1. a-HfO$_{2}$ with a surface OH coverage of 6.7 per nm², reaction [C4H9S]* + ZnEt2 → Et* + [C4H9S]ZnEt (ZnEt2 = diethylzinc) at a full inhibitor layer of butanethiol (bound by BuSH + OH* → C4H9S* + H2O; 3.3 per nm²), less one molecule per cell,, 1.19 nm² supercell, gas pressure 10 Pa: transition-state theory on ωB97M-V//r2SCAN+rVV10 (remark: not checked against measurements; one patch of a glass that a learned potential made; with estimated vibrations) log10 k$_{fwd}$ (k$_{fwd}$ in s⁻¹, adsorbed reactant) at 250 °C 3.0
2. bare W(110) surface, reaction MoCl5 → MoCl4* + Cl* at a full inhibitor layer of (dimethylamino)dimethyl(3,3,3-trifluoropropyl)silane (bound by SiMe2(C2H4CF3)(NMe2) → SiC6H13NF3* + CH3*; 1.3 per nm²), less one molecule per cell,, 1.48 nm² supercell, gas pressure 10 Pa: transition-state theory on rev-vdW-DF2//r2SCAN+rVV10 (remark: not checked against measurements; a higher saddle may lie on the way; an unconfirmed saddle; with estimated vibrations) log10 k$_{fwd}$ (k$_{fwd}$ in s⁻¹, adsorbed reactant) at 400 °C 11.1
3. a-SiO$_{2}$ with a surface OH coverage of 4.1 per nm², reaction O-[C10H23Si]* + HfCp(NMe2)3 → O-Hf(C5H5)(NMe2)2* + [C10H23Si]NMe2 (HfCp(NMe2)3 = (cyclopentadienyl)tris(dimethylamido)hafnium) at a full inhibitor layer of (dimethylamino)dimethyl(octyl)silane (bound by SiMe2(nOct)(NMe2) + H* → SiC10H23* + C2H7N; 2.8 per nm²), less one molecule per cell,, 1.45 nm² supercell, gas pressure 10 Pa: transition-state theory on rev-vdW-DF2//r2SCAN+rVV10 (remark: not checked against measurements; one patch of a glass that a learned potential made; the reference layer relaxed to a lower form; the slab has a lower form; with estimated vibrations) log10 k$_{fwd}$ (k$_{fwd}$ in s⁻¹, adsorbed reactant) at 250 °C -19.5
4. bare (100) face of TiN, reaction RuO4 → RuO4* (between the inhibitors) at a full inhibitor layer of 1-hexyne (bound by BuCCH → C6H9* + ½ H2; 5.6 per nm²), 1.78 nm² supercell, gas pressure 10 Pa: transition-state theory on rev-vdW-DF2//r2SCAN+rVV10 (remark: not checked against measurements; from a constrained structure, not a true saddle; its electronic state is in doubt; the adsorbed precursor is ionized, so this holds only at about one per cell; the inhibitors move aside, over an unknown barrier; the top may be a constrained point on the way into the layer; with estimated vibrations) log10 k$_{fwd}$ (k$_{fwd}$ in s⁻¹, adsorbed reactant) at 250 °C 8.2
5. bare Cu(111) surface, reaction [C8H17O3P]H* + HfCp(NMe2)3 → [C8H17O3P]Hf(C5H5)(NMe2)2* + HNMe2 (HfCp(NMe2)3 = (cyclopentadienyl)tris(dimethylamido)hafnium) at a full inhibitor layer of octylphosphonic acid (bound by OctPO3H2 → PC8H18O3* + ½ H2; 5.4 per nm²), 1.48 nm² supercell, gas pressure 10 Pa: transition-state theory on rev-vdW-DF2//r2SCAN+rVV10 (remark: not checked against measurements; from a constrained structure, not a true saddle; with estimated vibrations) log10 k$_{fwd}$ (k$_{fwd}$ in s⁻¹, adsorbed reactant) at 250 °C -94.6